First-principles data

Crystal & Symmetry & System & Theory & Result & expt. \\
\hline
Tl4In2Cr3HfTi2Se16 & C2 & - & r2SCAN & density 5.99 g/cc; energy relative to competing phases 40 meV/atom; cohesion energy 3.74 eV atom⁻¹; D(E$_{F}$) 0.27 per eV per atom & - \\
InOs$_{4}$Hf$_{2}$Sb & P4/mmm & - & r2SCAN & density 16.85 g/cc; cohesion energy 6.51 eV atom⁻¹ & - \\
VK$_{2}$CsSe$_{4}$ & Pnma & - & r²SCAN+rVV10 & density 3.73 g/cc; energy relative to competing phases -4 meV/atom; cohesion energy 3.57 eV atom⁻¹ & - \\
InCoSc$_{2}$ & Fm-3m & - & r2SCAN & density 5.63 g/cc; energy relative to competing phases 85 meV/atom; cohesion energy 4.18 eV atom⁻¹; D(E$_{F}$) 0.36 per eV per atom & - \\
RbB$_{5}$C$_{7}$N$_{4}$ & P3m1 & - & r2SCAN & density 2.39 g/cc; energy relative to competing phases 37 meV/atom; cohesion energy 6.80 eV atom⁻¹ & - \\
Hg$_{6}$Ag$_{11}$KGe$_{6}$S$_{24}$ & P1 & non-spin-polarized & r²SCANh & density 5.38 g/cc & - \\
Sr$_{3}$SiN$_{3}$ & R-3 & - & r2SCAN & density 4.35 g/cc; energy relative to competing phases 65 meV/atom; cohesion energy 4.53 eV atom⁻¹ & - \\
BaLiP & P6$_{3}$/mmc & - & r2SCAN & density 3.77 g/cc; energy relative to competing phases -39 meV/atom; cohesion energy 3.44 eV atom⁻¹ & - \\
W$_{6}$KTe$_{8}$ & R-3 & - & r2SCAN & density 8.98 g/cc; energy relative to competing phases 73 meV/atom; cohesion energy 4.63 eV atom⁻¹; D(E$_{F}$) 0.35 per eV per atom & - \\
Ta$_{3}$TiCoO$_{10}$ & P4$_{2}$nm & - & r2SCAN & density 7.90 g/cc; energy relative to competing phases 51 meV/atom; cohesion energy 6.98 eV atom⁻¹ & - \\
Ru$_{8}$Bi$_{2}$BaO$_{24}$ & R-3 & - & r²SCAN+rVV10 & density 6.30 g/cc; energy relative to competing phases 33 meV/atom; cohesion energy 4.96 eV atom⁻¹ & - \\
Sn$_{2}$Y$_{4}$K$_{2}$S$_{11}$ & P4/ncc & - & r²SCAN+rVV10 & density 3.28 g/cc; energy relative to competing phases 21 meV/atom; cohesion energy 4.87 eV atom⁻¹ & - \\
α-lithium pentaferrite & - & - & r²SCAN+U & density 4.74 g/cc; energy relative to competing phases -16 meV/atom & density = 4.75 g/cm³ (ordered structure, x-ray) \\
monocalcium gallate & Pna2$_{1}$ & - & r2SCAN & density 4.44 g/cc; energy relative to competing phases -2 meV/atom; cohesion energy 5.19 eV atom⁻¹ & - \\
Pt$_{2}$W$_{5}$ & I4/mmm & non-spin-polarized & r2SCAN & density 19.74 g/cc; cohesion energy 7.36 eV atom⁻¹; D(E$_{F}$) 0.424 per eV per atom & - \\
TiAl$_{2}$ZnN$_{4}$ & Pc & - & r2SCAN & density 4.15 g/cc; energy relative to competing phases 21 meV/atom; cohesion energy 5.39 eV atom⁻¹ & - \\
RuRh2 & R-3m & - & r2SCAN & density 12.44 g/cc; energy relative to competing phases 6 meV/atom; cohesion energy 5.73 eV atom⁻¹; D(E$_{F}$) 1.09 per eV per atom & - \\
Zn$_{3}$MgAs$_{4}$ & P2$_{1}$ & - & r²SCAN+rVV10 & density 5.45 g/cc; energy relative to competing phases 62 meV/atom; cohesion energy 2.67 eV atom⁻¹ & - \\
OsNiTa$_{6}$ & Pm-3 & - & r2SCAN & density 16.65 g/cc; energy relative to competing phases 64 meV/atom; cohesion energy 7.78 eV atom⁻¹; D(E$_{F}$) 0.61 per eV per atom & - \\
Nb$_{2}$CN & I4$_{1}$/amd & - & r2SCAN & density 7.97 g/cc; energy relative to competing phases 90 meV/atom; cohesion energy 7.20 eV atom⁻¹; D(E$_{F}$) 0.43 per eV per atom & - \\
AlCeCaGeO$_{6}$ & R3 & - & r²SCAN+U & density 5.89 g/cc; energy relative to competing phases 45 meV/atom & - \\
TaSeS & Pnma & non-spin-polarized & r²SCAN+rVV10 & density 7.72 g/cc; cohesion energy 5.77 eV atom⁻¹; D(E$_{F}$) 0.777 per eV per atom & - \\
Y8ZrN11 & P4/mmm & - & r2SCAN & density 5.30 g/cc; cohesion energy 6.27 eV atom⁻¹; D(E$_{F}$) 0.168 per eV per atom & - \\
KLiPt3Zn2Ga3 & P4/nmm & - & r²SCAN+rVV10 & density 9.04 g/cc; energy relative to competing phases 46 meV/atom; cohesion energy 3.86 eV atom⁻¹; D(E$_{F}$) 0.31 per eV per atom & - \\